Calculated properties

ZnSO4 in Pnma; r2SCAN; a-axis electron effective mass: 0.44 m_0; c-axis electron effective mass: 0.47 m_0; electron effective mass along b: 0.52 m_0
Ba3ErSb3 in C2/c; r2SCAN+rVV10; conduction-band effective mass along the bc-plane normal: 0.22 m_0; c-axis electron effective mass: 0.69 m_0; electron effective mass along b: 1.5 m_0
SrAsH in R3m, rhombohedral; r2SCAN; me* (∥ ab): 0.44 m_0; c-axis electron effective mass: 0.32 m_0
CrGe2F6 in C2/c; r2SCAN+U+rVV10; electron effective mass at 27° from the normal to the ab plane: 1.6 m_0; electron effective mass along b: 5.0 m_0; electron effective mass me* at 2° to [10−1]: 6.2 m_0